Simulation summary

Ta3WMo8 (space group Immm), (001) surface, 4.8 Å film
functional: r2SCAN meta-GGA
surface energy: 3.78 J m-2

CuMoO4 (space group Cmcm), (110) surface, 9.6 Å film
functional: rev-vdW-DF2
remark: doubtful: it includes the strain energy of another functional's geometry
surface energy: 2.11 J m-2

(0001) SnNi₂Se₃ surface (space group No. 164), t_film = 15.2 Å
functional: MACE-MPA-0 (machine-learned potential)
surface energy: 0.21 J m-2

(010) YRhGa surface (space group No. 62), t_film = 6.4 Å
functional: SG4
remark: doubtful: it includes the strain energy of another functional's geometry
surface energy: 1.54 J m-2

(001) VNbO₄ surface (space group No. 88), t_film = 10.1 Å
functional: BEEF-vdW
remark: doubtful: it includes the strain energy of another functional's geometry
surface energy: -0.03 J m-2

(010) Sr₂GeO₄ surface (space group No. 70), t_film = 7.8 Å
functional: optB86b-vdW
remark: doubtful: it includes the strain energy of another functional's geometry
surface energy: 1.19 J m-2

(001) Sc₅Sb₄Te surface (space group No. 87), t_film = 8.7 Å
functional: DFT (PBEsol)
surface energy: 0.61 J m-2

(110) CoV surface (space group No. 221), t_film = 12.1 Å
functional: DFT (PBEsol)
surface energy: 2.42 J m-2